Simulation summary

When the (0 1 0) TmAG surface in Pm is calculated with r2SCAN meta-GGA, the surface energy is 1.68 J/m². When Y2Mg2Ru in I4/mmm is calculated with r2SCAN meta-GGA, the formation enthalpy is -0.25 eV atom⁻¹. When Ba<sub>12</sub>MoSn<sub>2</sub>SbP<sub>12</sub> in P1 is calculated with r²SCAN+rVV10, the crystallographic density D<sub>x</sub> is 4.74 g/cm^3, the decomposition energy (negative if stable) is 80 meV per atom and the cohesion energy is 4.10 eV atom⁻¹. When SiB<sub>3</sub>N<sub>4</sub> in R-3m is calculated with r2SCAN meta-GGA, the formation enthalpy is -1.16 eV atom⁻¹. We ran r2SCAN meta-GGA on the (1 0 0) Zr<sub>4</sub>CoNi<sub>3</sub>Ge<sub>4</sub> surface in P-43m and found that its electron work function is 3.89 eV. When Co<sub>2</sub>VIn in Fm-3m is calculated with r2SCAN meta-GGA, the bulk modulus B<sub>0</sub> is 173 GPa. When Ba<sub>16</sub>OTe<sub>15</sub> in R3m is calculated with r²SCAN+rVV10, the cell volume per atom is 42.7 Å³ per atom. We ran r2SCAN meta-GGA on a neutral O vacancy in Cu2WMoO8 in P1 and found that its change in total cell magnetization due to one vacancy is 0.94 μ_B.